Simulation summary

Crystal	Symmetry	Case	Method	Result
copper (1 1 0) surface	-	thickness t = 6.3 Å	PBEsol	mean nearest-neighbor separation 2.456 Å; extent of the slab's atomic coordinates along the surface normal 4.887 Å; minimum interatomic distance 2.444 Å
ThNi	-	(100)-oriented film, ~14 Å thick, outermost Th replaced by Hf	PBEsol	mean nearest-neighbor separation 2.660 Å; thickness t measured between outermost atomic centres 12.02 Å; nearest-neighbor distance between a substituted site and the rest of the film 2.509 Å
ordered W0.5Mo0.5N (11-20) surface	P3m1	thickness t = 7.3 Å	PBEsol	mean nearest-neighbor separation 1.978 Å; extent of the slab's atomic coordinates along the surface normal 6.171 Å; minimum interatomic distance 1.927 Å
KMgAs	P4/nmm	(100) surface, 9.2 Å film	PBE	mean nearest-neighbor separation 2.882 Å; extent of the slab's atomic coordinates along the surface normal 7.078 Å; minimum interatomic distance 2.588 Å
TaTe4	P4/mcc	(100) surface, 13.2 Å film	PBE	mean nearest-neighbor separation 2.901 Å; extent of the slab's atomic coordinates along the surface normal 10.89 Å; minimum interatomic distance 2.867 Å
PdNiBi2	P-3m1	(10-10) surface, 3.7 Å film	PBE	mean nearest-neighbor separation 2.695 Å; extent of the slab's atomic coordinates along the surface normal 2.105 Å; minimum interatomic distance 2.672 Å
ordered WS1.5Te0.5	Pmn21	2D sheet, 1L	PBE+D3(BJ)	mean nearest-neighbor separation 2.459 Å; thickness t measured between outermost atomic centres 3.529 Å; a 3.246 Å; b lattice parameter 5.578 Å
ordered Ge0.5Sn0.5C (11-20) surface	R3m	thickness t = 6.8 Å	PBE	mean nearest-neighbor separation 1.771 Å; extent of the slab's atomic coordinates along the surface normal 5.835 Å; minimum interatomic distance 1.313 Å
Cd2HgSeTe2 (11-20) surface	P3m1	thickness t = 9.0 Å	r²SCAN	mean nearest-neighbor separation 2.698 Å; extent of the slab's atomic coordinates along the surface normal 7.562 Å; minimum interatomic distance 2.589 Å
FeCoNi (1 0 0) surface	I4mm	thickness t = 6.1 Å	PBEsol	mean nearest-neighbor separation 2.372 Å; extent of the slab's atomic coordinates along the surface normal 4.756 Å; minimum interatomic distance 2.322 Å
CoNiSi4	P4/mmm	(101) surface, 9.3 Å film	PBE	mean nearest-neighbor separation 2.309 Å; extent of the slab's atomic coordinates along the surface normal 7.691 Å; minimum interatomic distance 2.282 Å
rocksalt yttrium(III) nitride (0 0 1) surface	Fm-3m	thickness t = 17.2 Å	r²SCAN	mean nearest-neighbor separation 2.393 Å; extent of the slab's atomic coordinates along the surface normal 14.57 Å; minimum interatomic distance 2.343 Å
beta-RuP4	P-1	(001) surface, 18.5 Å film	LDA	mean nearest-neighbor separation 2.202 Å; extent of the slab's atomic coordinates along the surface normal 17.61 Å; minimum interatomic distance 2.152 Å
PtNiAl3 (11-20) surface	P3m1	thickness t = 6.2 Å	PBE	mean nearest-neighbor separation 2.469 Å; extent of the slab's atomic coordinates along the surface normal 4.241 Å; minimum interatomic distance 2.403 Å
bct indium metal (0 0 1) surface	-	thickness t = 13.6 Å	r²SCAN	mean nearest-neighbor separation 3.296 Å; extent of the slab's atomic coordinates along the surface normal 11.46 Å
GeSiO3	R-3	2D sheet, 2-layer slab	rev-vdW-DF2	mean nearest-neighbor separation 1.827 Å; thickness t measured between outermost atomic centres 10.71 Å; average layer spacing d_avg 6.639 Å